Calculated properties

HSE06 on r2SCAN+rVV10 geometries run on free-standing (010) slab of nonpolar orthorhombic (Pbcn) HfO2 with 6 cation layers, orientation given for a 4.9 × 5.7 × 5.2 Å bulk cell, each surface carrying 2 adsorbed H2O per 25 Å² (remark: not checked against measurements; it may have no barrier to the lower form; sensitive to the arrangement of H; only metastable; the k-mesh can miss a band edge) finished: ionisation energy on the higher-vacuum-level side = 7.51 eV, ionisation potential referenced to the lower of the two faces' vacuum levels = 7.48 eV, electron affinity (EA) at the higher-vacuum-level face = 1.02 eV, E_EA on the low-vacuum-level side of the slab = 0.99 eV, computed band gap (counting any surface states) = 6.5 eV
one-shot HSE06 on r2SCAN+rVV10 orbitals and geometries run on free-standing (010) slab of nonpolar orthorhombic (Pbcn) ZrO2 with 6 cation layers, orientation given for a 5.0 × 5.6 × 5.2 Å bulk cell, each surface carrying 2 adsorbed H2O per 26 Å² (remark: this method missed its lab check; the Pbcn crystal isn't quite a minimum; it may have no barrier to the lower form; sensitive to the arrangement of H; only metastable; the k-mesh can miss a band edge) finished: ionisation energy I from bulk E_v (mean of top and bottom faces) = 7.04 eV
one-shot HSE06 on r2SCAN+rVV10 orbitals and geometries run on 3-cation-layer free-standing (0001) slab of hexagonal wurtzite GaN (P63mc), 2×2 in-plane supercell, A = 35 Å², 3 OH⁻ added to the positive termination and an equal number of H⁺ to the negative one (remark: this method missed its lab check; sensitive to the arrangement of H; the k-mesh can miss a band edge) finished: ionisation energy from the bulk band edge (polarisation's positive face) = 5.50 eV
r2SCAN+rVV10 run on a free-standing (001) film of 6 cation layers cut from monoclinic (P21/c) Hf0.5Zr0.5O2, Hf and Zr in alternate planes, 2×1 cell, bare, doped with 1 Ba for Hf and 1 O vacancy per 53 Å² cell, dopants in the second cation layer at the face with the lower vacuum level before doping (remark: not checked against measurements; the k-mesh can miss a band edge) finished: IE at the face with the higher vacuum level in the undoped film = 8.11 eV, ionization potential, face with the lower vacuum level before doping = 7.28 eV, EA on the side with the higher vacuum level before dopant incorporation = 3.81 eV, electron affinity on the side that had the lower vacuum level in the undoped film = 2.99 eV, computed band gap (counting any surface states) = 4.3 eV
HSE06 on r2SCAN+rVV10 geometries run on antipolar Pbca Hf0.5Zr0.5O2 (100) slab in vacuum (6 cation layers), indexed with a = 10.0 Å, b = 5.2 Å, c = 5.1 Å, alternating Hf/Zr layers, coverage of 1 HF per 27 Å² surface cell on each side (remark: not checked against measurements; sensitive to the arrangement of H; the k-mesh can miss a band edge) finished: E_vac − E_VBM averaged over both surfaces = 8.91 eV, electron affinity averaged over both surfaces = 3.27 eV, computed band gap (counting any surface states) = 5.6 eV
one-shot HSE06 on r2SCAN+rVV10 orbitals and geometries run on a free-standing (0001) film of 7 cation layers cut from wurtzite (P63mc) AlN, 2×2 cell, with 3 × (OH⁻ added on the positive face and H⁺ added on the negative face), doped with 1 Ga for Al per 33 Å² cell, dopants in the outermost cation layer at the polarization's positive face (remark: not checked against measurements; sensitive to the arrangement of H; the k-mesh can miss a band edge) finished: ionisation energy of the positively polarised face = 5.90 eV, E_vac − E_VBM at the negative polar surface = 4.01 eV, electron affinity (positive polarization face) = 2.71 eV, χ (P⁻ surface) = 0.82 eV, computed band gap (counting any surface states) = 3.2 eV
r2SCAN+rVV10 run on freestanding (101)-oriented tetragonal Hf0.5Zr0.5O2 (P42/nmc) thin film with a thickness of 6 cation layers, indexed on a 3.6 × 3.6 × 5.2 Å cell, Hf and Zr in alternate planes, with 2 H2O taken up on each face, doped with 1 Sr for Hf and 1 O vacancy per 45 Å² cell, dopants in the second cation layer at the face with the higher vacuum level before doping (remark: not checked against measurements; includes a lasting rearrangement of the host; sensitive to the arrangement of H; the k-mesh can miss a band edge) finished: IE at the face with the higher vacuum level in the undoped film = 5.67 eV, ionization potential, face with the lower vacuum level before doping = 6.91 eV, EA on the side with the higher vacuum level before dopant incorporation = 1.36 eV, electron affinity on the side that had the lower vacuum level in the undoped film = 2.60 eV, computed band gap (counting any surface states) = 4.3 eV
one-shot HSE06 on r2SCAN+rVV10 orbitals and geometries run on a free-standing (111) film of 6 cation layers cut from polar orthorhombic (Pca21) Hf0.5Zr0.5O2, polar axis c, Hf and Zr in alternate planes, with 1 × (OH⁻ added on the positive face and H⁺ added on the negative face), doped with 2 Gd for Hf and 1 O vacancy per 45 Å² cell, dopants in the middle layers (remark: not checked against measurements; the doped film is only metastable; sensitive to the arrangement of H; the k-mesh can miss a band edge; 4f levels left out) finished: ionisation energy of the positively polarised face = 7.35 eV, E_vac − E_VBM at the negative polar surface = 6.33 eV, electron affinity (positive polarization face) = 2.37 eV, χ (P⁻ surface) = 1.35 eV, computed band gap (counting any surface states) = 5.0 eV
one-shot HSE06 on r2SCAN+rVV10 orbitals and geometries run on m-Hf0.5Zr0.5O2 (001) slab in vacuum (P21/c, 6 cation layers), Hf and Zr in alternate planes, 2×1 cell, bare, doped with 1 Y for Hf and 1 interstitial H per 53 Å² cell, dopants in the outermost cation layer at the face with the lower vacuum level before doping (remark: not checked against measurements; the k-mesh can miss a band edge) finished: IE at the face with the higher vacuum level in the undoped film = 8.86 eV, ionization potential, face with the lower vacuum level before doping = 7.66 eV, EA on the side with the higher vacuum level before dopant incorporation = 3.26 eV, electron affinity on the side that had the lower vacuum level in the undoped film = 2.06 eV, computed band gap (counting any surface states) = 5.6 eV
one-shot HSE06 on r2SCAN+rVV10 orbitals and geometries run on freestanding (101)-oriented tetragonal Hf0.5Zr0.5O2 (P42/nmc) thin film with a thickness of 6 cation layers, indexed on a 3.6 × 3.6 × 5.2 Å cell, Hf and Zr in alternate planes, with 2 H2O taken up on each face, doped with 1 Ti for Hf per 45 Å² cell, dopants in the second cation layer at the face with the higher vacuum level before doping (remark: not checked against measurements; sensitive to the arrangement of H; the k-mesh can miss a band edge) finished: IE at the face with the higher vacuum level in the undoped film = 7.82 eV, ionization potential, face with the lower vacuum level before doping = 7.55 eV, EA on the side with the higher vacuum level before dopant incorporation = 2.34 eV, electron affinity on the side that had the lower vacuum level in the undoped film = 2.07 eV, computed band gap (counting any surface states) = 5.5 eV